Simulation summary

When CoFe2O6Pa in Pc, monoclinic is calculated with r2SCAN+U, the Fe–O nearest-neighbor distance is 2.00 Å, the Co–O nearest-neighbor distance is 2.04 Å and the Pa–O nearest-neighbor distance is 2.15 Å.
We ran r²SCAN on LaCuAuSi2 in I-4m2 and found that its width of the hyperbolic frequency range is 0.00 eV and its average interband contribution to Im(ε) in the 800–2500 nm range is 22.
When Al4In2La3 in C2/m, monoclinic is calculated with r²SCAN, the CIELAB lightness L* is 73, the CIE 1976 a* coordinate is 2, the b* (CIELAB color) is -2 and the C*ab is 2.
When Au15Ca2In2 in R-3m, rhombohedral is calculated with r²SCAN, the unscreened intraband plasma energy is 4.52 eV, the lowest bare plasma energy over all polarisations is 4.07 eV, the Q_LSP (−ε′/ε″) at 633 nm is 0.89, the solar energy absorption of an opaque layer is 29 %, the visible transmittance T_vis at a film thickness of 10 nm is 35 % and the width of the hyperbolic frequency range is 0.00 eV.
When Ce2InBr8 in C2/m is calculated with r2SCAN+U, the me* is 2.00 m0.
We ran r²SCAN on BaCuO3Sr in Imm2, orthorhombic and found that its elastic constant C44 is 57.7 GPa, its elastic constant C55 is 36.8 GPa and its elastic constant C66 is 47.5 GPa.
We ran r2SCAN+rVV10 on Cl8H2RbSb in P-1, triclinic and found that its 4p-projected electron count per Rb site in the occupied bands is 6.0, its DOS-weighted average of E − E_VBM over occupied Rb 4p states is -8.77 eV, its 5s-projected electron count per Sb site in the occupied bands is 1.3, its DOS-weighted average of E − E_VBM over occupied Sb 5s states is -10.15 eV, its 5p-projected electron count per Sb site in the occupied bands is 2.2 and its 1s-projected electron count per H site in the occupied bands is 0.4.
We ran r²SCAN on Sr2ScPuO6 in P21/c and found that its Sc–O nearest-neighbor distance is 2.11 Å, its Pu–O nearest-neighbor distance is 2.13 Å and its Sr–O nearest-neighbor distance is 2.51 Å.